amorphous indium-gallium oxide (1:5 In:Ga), Ga atom (bonded to 4 O; 3.90 Å from the defect) at interstitial H (charge -1; as a hydroxyl; nearest metals Ga at 2.6 Å, Ga at 2.6 Å, Ga at 2.7 Å, Ga at 2.8 Å and Ga at 3.0 Å) / LAK on r2SCAN geometries (remark: such values missed their lab check; a learned potential made the glass; metals trap two of the electrons, and in HSE06 such forms are almost never as stable as charge +1; includes a lasting rearrangement of the glass; the sign means little, as η is near 1) / quadrupole coupling C_Q of ⁷¹Ga 19.4 MHz
amorphous gallium-zinc oxide (5:1 Ga:Zn), Ga atom (bonded to 5 O; 3.80 Å from the defect) at interstitial H (charge -1; as H on metal; nearest metals Ga at 1.7 Å, Ga at 1.9 Å, Ga at 2.7 Å, Ga at 3.3 Å and Ga at 3.4 Å) / HSE06 on r2SCAN geometries (remark: such values missed their lab check; a learned potential made the glass; usually not the lowest form at this charge) / quadrupole coupling C_Q of ⁷¹Ga -24.5 MHz
amorphous indium-gallium oxide (1:2 In:Ga), Ga atom (neighbours O at 1.84, 1.86, 1.88 and 1.91 Å; nearest metal In at 2.94 Å; 2.38 Å from the defect) at interstitial H (charge +1; as a hydroxyl; nearest metals Ga at 2.4 Å, Ga at 2.5 Å, In at 2.5 Å, Ga at 2.6 Å and In at 2.8 Å) / LAK on r2SCAN geometries (remark: such values missed their lab check; a learned potential made the glass) / quadrupole coupling C_Q of ⁷¹Ga 27.6 MHz / field-gradient asymmetry η 0.39
amorphous gallium-zinc oxide (1:1 Ga:Zn), Ga atom (bonded to 4 O; to 5 O without the defect; 3.49 Å from the defect) at interstitial H (charge -1; as H on metal; nearest metals Zn at 1.6 Å, Zn at 1.7 Å, Ga at 3.2 Å, Ga at 3.2 Å and Ga at 3.5 Å) / DFT-r2SCAN (remark: such values missed their lab check; a learned potential made the glass; usually not the lowest form at this charge; includes a lasting rearrangement of the glass) / quadrupole coupling C_Q of ⁷¹Ga 11.8 MHz / field-gradient asymmetry η 0.58
a-Ga2O3, Ga atom (bonded to 5 O at 1.84 to 2.03 Å), defect-free, melt-quenched sample 6 / LAK on r2SCAN geometries (remark: such values missed their lab check; a learned potential made the glass; the sign means little, as η is near 1) / quadrupole coupling C_Q of ⁷¹Ga -25.5 MHz
amorphous gallium-zinc oxide (2:1 Ga:Zn), Ga atom (bonded to 4 O at 1.84 to 1.92 Å), defect-free, melt-quenched sample 5 / r2SCAN with semicore states (remark: such values missed their lab check; a learned potential made the glass) / quadrupole coupling C_Q of ⁷¹Ga -14.5 MHz
amorphous In-Ga-Zn-O (In:Ga:Zn = 1:4:1), Ga atom (bonded to 4 O; 3.79 Å from the defect) at an O vacancy (charge 0; the missing O was bonded to 3 In and 1 Ga; nearest metals Ga at 1.6 Å, In at 1.8 Å, In at 2.6 Å, In at 2.7 Å and Ga at 3.2 Å) / HSE06 on r2SCAN geometries (remark: such values missed their lab check; a learned potential made the glass) / quadrupole coupling C_Q of ⁷¹Ga 16.3 MHz
amorphous In-Ga-Zn-O (In:Ga:Zn = 3:2:1), Ga atom (bonded to 4 O; 3.93 Å from the defect) at interstitial H (charge -1; as H on metal; nearest metals Ga at 1.5 Å, In at 2.3 Å, Ga at 3.4 Å, Ga at 3.7 Å and Zn at 3.8 Å) / HSE06 on r2SCAN geometries (remark: such values missed their lab check; a learned potential made the glass; usually not the lowest form at this charge; includes a lasting rearrangement of the glass) / quadrupole coupling C_Q of ⁷¹Ga 14.3 MHz
amorphous In-Ga-Zn-O (In:Ga:Zn = 1:2:1), Ga atom (bonded to 4 O at 1.82 to 1.88 Å) (the higher in coupling of 2 such), defect-free, melt-quenched sample 8 / LAK on r2SCAN geometries (remark: such values missed their lab check; a learned potential made the glass) / quadrupole coupling C_Q of ⁷¹Ga 20.5 MHz
amorphous InGaZnO4 (cooled at 3 K/ps), Ga atom (with a share of the trapped electrons; neighbours O at 1.86, 1.87 and 1.91 Å; nearest metal In at 2.64 Å; 2.58 Å from the defect) at an O vacancy holding one H (charge -1; as H on metal; the missing O was bonded to 1 In, 1 Ga and 1 Zn; nearest metals Zn at 1.7 Å, In at 2.0 Å, Ga at 2.6 Å, Ga at 3.4 Å and Ga at 3.6 Å) / DFT-r2SCAN (remark: such values missed their lab check; a learned potential made the glass; metals trap two of the electrons, and in HSE06 such forms are almost never as stable as charge +1) / quadrupole coupling C_Q of ⁷¹Ga 29.4 MHz / field-gradient asymmetry η 0.09
amorphous In-Ga-Zn-O (In:Ga:Zn = 2:3:1), Ga atom (bonded to 4 O; 3.06 Å from the defect) at interstitial H (charge -1; as H on metal; nearest metals Ga at 1.7 Å, Zn at 1.8 Å, Ga at 2.7 Å, Ga at 3.1 Å and In at 3.2 Å) / LAK on r2SCAN geometries (remark: such values missed their lab check; a learned potential made the glass; usually not the lowest form at this charge) / quadrupole coupling C_Q of ⁷¹Ga 24.3 MHz